Computed values

Formula, Space group, Case, Method, Remark, Result
Pd3Hf, Pm-3m, -, HSE06, doubtful, N(E) within ~0.4 eV of E_F 0.262 states/eV per atom
PbFCl-type EuOCl, P4/nmm, "H substituting for O, 1 in 8", PBEsol, -, N(E) within ~0.4 eV of E_F 1.903 states/eV per atom; spin polarisation in the vicinity of the Fermi level 100 %; net μ_spin per cell 49 μ_B; largest on-site spin moment 6.143 μ_B